Calculations on InAlAsBi in P2221 (on the lattice of InAlAsSb) with r2SCAN (remark: without LO-TO splitting) yield a highest zone-center phonon of 337 cm⁻¹.

Calculations on Lu$_{2}$Ti$_{2}$O$_{7}$ in C2/m, no. 12 (under uniaxial strain of -1.5% in the [001] direction) with PBEsol yield an energy relative to the unstrained cell of 1.213 meV/atom and a uniaxial stress, positive in tension of -1.823 GPa.